Simulation summary

| Formula | System | Theory | Remark | Result |
|---|---|---|---|---|
| Ru (0001), bare | reaction Ta(NMe2)5 → C10H29N5Ta* + H* (by C-H scission; Ta(NMe2)5 = pentakis(dimethylamido)tantalum), A = 1.01 nm² per cell | RPBE//r2SCAN+rVV10 | r2SCAN+rVV10 missed its lab check on barriers | activation barrier from the adsorbed state 0.26 eV; energy of the transition state with respect to the separated reactants 2.72 eV |
| clean Ge(001)-(2×1) under +1.5% biaxial strain | reaction GeH4(g) → GeH3* + H* (dissociative adsorption) at the two atoms of one dimer (bare Ge and bare Ge), A = 2.64 nm² per surface cell | RPBE//r2SCAN+rVV10 | r2SCAN+rVV10 missed its lab check on barriers | activation energy from the adsorbed state 0.51 eV; E_TS − E(separated reactants) 0.69 eV; barrier for the reverse reaction 1.66 eV; max(E_j − E_i) over all states i and later states j of the reaction path 0.69 eV |
| Mo (110), bare | reaction Hf(MeCp)2Me(OMe) → Hf(MeCp)2(OMe)* + Me* (Hf(MeCp)2Me(OMe) = methoxo(methyl)bis(methylcyclopentadienyl)hafnium), A = 1.12 nm² per cell | optB88-vdW//r2SCAN+rVV10 | r2SCAN+rVV10 missed its lab check on barriers; crowded by its periodic images; the adsorbed molecule has a nearly broken bond | activation barrier from the adsorbed state 0.93 eV |
| chlorine-passivated Si0.5Ge0.5(100)-2×1 surface with a single Cl bonded to every dimer atom | etch step (*Ge)2(*GeCl)SiCl + HCl(g) → (*Ge)(*GeCl)SiCl2 + *GeH (HCl breaking the Si-Ge back bond), at the silicon atom that originally has one 2.04 Å Si-Cl bond and 2.38, 2.39 and 2.46 Å Si-Ge bonds, losing the 2.38 Å bond, 1.22 nm² per cell | rev-vdW-DF2//r2SCAN+rVV10 | r2SCAN+rVV10 missed its lab check on barriers; one random arrangement of the alloy | activation energy from the adsorbed state 1.52 eV; energy of the transition state with respect to the infinitely separated reactants 1.37 eV; reverse activation barrier 1.08 eV; overall forward barrier (maximum energy rise between any two states in reaction order) 1.52 eV |
| a-MoO3 surface (4.1 OH nm⁻²) representing the native oxide of molybdenum | reaction MoF6 → MoF5* + F* (with one of the surface's OH pulled off it and onto the Mo, so that the unit has no bond to the surface), A = 1.46 nm² per cell | HSE06-D3(BJ)//r2SCAN+rVV10 | r2SCAN+rVV10 missed its lab check on barriers; from a constrained structure, not a true saddle; one patch of a glass that a learned potential made | activation barrier from the adsorbed state 0.26 eV; energy of the transition state with respect to the separated reactants 0.23 eV |
| SiOCH, modeled as methylated amorphous SiO2 with 2.8 Si-CH3 and 1.4 OH per nm² | reaction O-H* + SiH(NMe2)3 → O-Si(NMe2)3* + H2 (SiH(NMe2)3 = tris(dimethylamino)silane), A = 1.45 nm² per cell | HSE06-D3(BJ)//r2SCAN+rVV10 | r2SCAN+rVV10 missed its lab check on barriers; one patch of a glass that a learned potential made; the slab may have a lower form | activation barrier from the adsorbed state 1.87 eV; energy of the transition state with respect to the separated reactants 0.95 eV |
| H-covered Si(111) with one adatom bound to each topmost Si | etch step (*Si)3SiCl + H2O(g) → (*Si)2SiCl(OH) + *SiH (H2O breaking the Si-Si back bond), simulation cell of 1.15 nm² | HSE06-D3(BJ)//r2SCAN+rVV10 with a ωB97M-V cluster correction | r2SCAN+rVV10 missed its lab check on barriers | activation energy from the adsorbed state 2.16 eV; energy of the transition state with respect to the infinitely separated reactants 2.01 eV; reverse activation barrier 1.98 eV |
| amorphous HfO2 with 6.7 OH per nm² | reaction C2H5O* + H2 → EtOH + H* at a full inhibitor layer of ethanol (bound by EtOH + OH* → C2H5O* + H2O; 5.9 per nm²), 1.19 nm² cell | HSE06-D3(BJ)//r2SCAN+rVV10 | r2SCAN+rVV10 missed its lab check on layers' densities and losses; one patch of a glass that a learned potential made; the reference surface relaxed to a lower form | activation barrier from the adsorbed state 1.16 eV; energy of the transition state with respect to the separated reactants 1.03 eV; final-state energy with products adsorbed, relative to reactants at infinite separation 0.87 eV; reaction energy to the fully separated products, referenced to the separated reactants 1.49 eV; energy of desorption of the volatile product 0.63 eV |